Simulation summary

PdPt<sub>5</sub>Ta<sub>4</sub> in P4/mmm by r2SCAN -> density of states within about 0.2 eV of the Fermi level 0.639 states/eV per atom
Ru5CoNi2 in I4/mmm, at 16 GPa by SCAN -> density of states within about 0.2 eV of the Fermi level 0.963 states/eV per atom, spin polarisation near the Fermi level 0.65 %, largest spin moment on one atom 1.665 μB
AgZn5Ga4 in R-3m by r2SCAN -> density of states within about 0.2 eV of the Fermi level 0.268 states/eV per atom
CMoNTi in R3m, at 6 GPa by TPSS -> density of states within about 0.2 eV of the Fermi level 0.382 states/eV per atom, mean Fermi velocity 5.385 10⁵ m/s
PdCu4 in Immm by AM05 -> density of states within about 0.2 eV of the Fermi level 0.322 states/eV per atom
AuFeZr<sub>2</sub> in Pmc2<sub>1</sub> by r2SCAN -> density of states within about 0.2 eV of the Fermi level 0.879 states/eV per atom
IrRh<sub>3</sub>W<sub>4</sub> in Fmm2 by SG4 -> density of states within about 0.2 eV of the Fermi level 0.685 states/eV per atom
MnPdN2 in I-42d by rSCAN -> density of states within about 0.2 eV of the Fermi level 0.779 states/eV per atom